DFT results

According to r²SCAN with HSE06 band edges, Nb3Ga on CdS(0001) (remark: this method failed its lab check) has a ΦBn of 0.17 eV and a ΦBp of 2.00 eV.

At the a dielectric-dependent hybrid + spin-orbit coupling level, the β-AlGa0.5In0.5O3/β-Al0.25In0.25Ga1.5O3 interface (substrate: β-AlGa0.5In0.5O3(−201)) (remark: this method failed a lab check: barrier for holes) shows a valence band offset of β-AlGa0.5In0.5O3 with respect to β-Al0.25In0.25Ga1.5O3 of 0.057 eV.

At the r2SCAN level, RhGa on 3C-SiC(110) shows a γ_int of 1.27 J/m².

At the r²SCAN+rVV10 with HSE06 band edges level, P6/mmm TaB2(10-12) on P42/mnm MgF2(110) (remark: this method failed a lab check: a barrier's change between two metals on one substrate) shows a ΦBn of 3.11 eV and a ΦBp of 6.52 eV.